{"formula": "gamma-GaSe", "sg": "R3m", "xc": "PBE+D3(BJ)", "ΔEf [eV atom⁻¹]": -0.56, "measured": "GaSe (phase not stated): formation enthalpy -35 kcal/mol (298 K, combustion calorimetry)"}
{"formula": "Si-XII", "xc": "DFT-LDA", "S-wave velocity of the polycrystalline material [km/s]": 5.003, "Debye temperature derived from elastic moduli [K]": 633.0, "measured": "Si (Fd-3m): transverse speed of sound 5.35 km/s (298 K, isotropic average from elastic moduli); Si (diamond, Fd-3m): Debye temperature 645 K (300 K)"}
{"formula": "GeFCl", "sg": "P4/nmm", "xc": "PW91", "average electron effective mass [m₀]": 0.50}
{"formula": "intermetallic Y₂Au₂MgSn", "sg": "P3m1", "xc": "SCAN", "volume per atom [Å³ per atom]": 23.0}
{"formula": "Ga₂STe₂", "sg": "R3m", "xc": "DFT-LDA", "remark": "doubtful: it includes the strain energy of another functional's geometry", "ΔEf [eV atom⁻¹]": -0.27}
{"formula": "Zr₅CN₄", "sg": "C2/m", "case": "+2% biaxial strain in the (100) plane", "xc": "r²SCAN", "a-axis lattice constant [Å]": 10.75, "b-axis length [Å]": 3.331, "unit-cell parameter c [Å]": 8.150, "crystallographic density Dx [g/cc]": 6.896, "average nearest-neighbor distance [Å]": 2.293, "shortest C–neighbor distance in the first coordination shell [Å]": 2.274}
{"formula": "alpha-CdSO₄", "case": "-1.5% uniaxial strain along [001]", "xc": "PBE0@PBE", "calculated minimum direct band gap [eV]": 5.918}
{"formula": "HgMg₃S₂Se₂", "sg": "P3m1", "case": "-3% biaxial strain in the (11-20) plane", "xc": "TPSS", "calculated band gap [eV]": 1.18}
{"formula": "SnSi₂C₃", "sg": "I4̄m2", "case": "+2.4% biaxial strain in the (001) plane, other dimensions held", "xc": "SCAN", "calculated band gap [eV]": 1.53}
{"formula": "intermetallic NiCu₃", "sg": "Cmmm", "case": "at 1.5 GPa", "xc": "r²SCAN", "mean density of states in a window of roughly ±0.2 eV centred on EF [states/eV per atom]": 0.479, "average band velocity magnitude at EF [10⁵ m/s]": 5.817}
{"formula": "InRuSn4", "sg": "I4/mcm", "xc": "GGA-PBEsol", "remark": "doubtful: it includes the strain energy of another functional's geometry", "ΔEf [eV atom⁻¹]": -0.06}
{"formula": "intermetallic LuCu₂Tl", "sg": "Fm3̄m", "xc": "PET-OMAD-S (machine-learned potential)", "G_VRH [GPa]": 30.80, "Hill Young's modulus EH [GPa]": 82.92, "stiffness matrix element C11 [GPa]": 114.7, "stiffness matrix element C12 [GPa]": 77.16, "stiffness matrix element C44 [GPa]": 42.96, "Poisson's ratio (Voigt–Reuss–Hill average)": 0.346}
{"formula": "PdCuSnBi", "sg": "P3m1", "case": "on the lattice of AuCuSnBi", "xc": "r²SCAN", "average nearest-neighbor distance [Å]": 2.722, "average distance from the Pd site to its 8 nearest neighbors [Å]": 2.806}
{"formula": "HgZnSSe", "sg": "R3m", "case": "-1.2% uniaxial strain along [0001]", "xc": "GGA-PBEsol", "remark": "without LO-TO splitting", "ω_max(Γ) [cm-1]": 273}
{"formula": "intermetallic Au₃Fe", "sg": "C2/m", "xc": "DFT-LDA", "calculated band gap [eV]": 0.00}
{"formula": "MnGeN2", "sg": "P3m1", "xc": "GGA-PBEsol", "remark": "not the ground state", "net spin moment [μB per atom]": 0.58}
{"formula": "intermetallic AgCuAl₂", "sg": "P6̄m2", "xc": "PET-OMat-S (machine-learned potential)", "lowest optical phonon frequency at Γ (imaginary shown as negative) [cm-1]": 67.61}
{"formula": "tin zirconium sulfide SnZrS₄", "case": "ultrathin sheet", "xc": "GGA-PBEsol", "remark": "doubtful: the gap is so narrow that the bands may be inverted", "average electron effective mass [m₀]": 0.37}
{"formula": "HgZn₂STe₂", "sg": "P3m1", "xc": "PET-OMat-S (machine-learned potential)", "remark": "without LO-TO splitting", "ω_max(Γ) [cm-1]": 281}
{"formula": "NaCl-type InSe", "xc": "revTPSS", "mean density of states in a window of roughly ±0.2 eV centred on EF [states/eV per atom]": 0.480, "average band velocity magnitude at EF [10⁵ m/s]": 8.735}
{"formula": "InGaZnO4", "sg": "R3m", "case": "-2% biaxial strain in the (0001) plane", "xc": "GGA-PBEsol", "elastic strain energy [meV atom⁻¹]": 8.514, "mean biaxial stress (tension positive) [GPa]": -6.050}
{"formula": "SnSSe", "sg": "P3m1", "case": "+2.4% uniaxial strain along [1-100]", "xc": "PET-MAD-S 1.6+D3(BJ) (machine-learned potential)", "elastic strain energy [meV atom⁻¹]": 4.293, "tension-positive uniaxial stress [GPa]": 2.291}
{"formula": "palladium copper germanide Pd₃Cu₃Ge₂", "sg": "R3̄m", "case": "at 4 GPa", "xc": "LAK", "mean density of states in a window of roughly ±0.2 eV centred on EF [states/eV per atom]": 0.310}
{"formula": "tungsten molybdenum oxide W₂MoO₉", "sg": "Cmmm", "case": "-1.5% uniaxial strain along [010]", "xc": "GGA-PBE", "remark": "doubtful: the gap is so narrow that the bands may be inverted", "direction-averaged hole mass mh (harmonic mean) [m₀]": 1.952}